First-principles data

We ran HSE06 on F_ad on free-standing 1L 2H-MoS2 at ε_biax = −2% (remark: such sites, shapes and spins missed their lab check) and found that its net spin moment (charge +1) is 0.0 μB, its distance from the F atom to its nearest neighbour, S (charge +1) is 1.57 Å, its height of the F atom above the sheet's outer atomic plane (charge +1) is 1.41 Å, its Bader charge of the F atom (charge +1) is -0.67 e, its net spin moment (charge 0) is 1 μB and its distance from the F atom to its nearest neighbour, S (charge 0) is 1.82 Å. We ran r²SCAN+rVV10 on the etch step (*AsH)(*F)GaF2 → the surface without it + GaF3(g) (GaF3 leaving; once the site has reacted with 3 HF) on adsorbate-free GaAs(110) (1.35 nm² supercell) and found that its zero-point correction to the reaction energy (to the separated products) is -0.04 eV.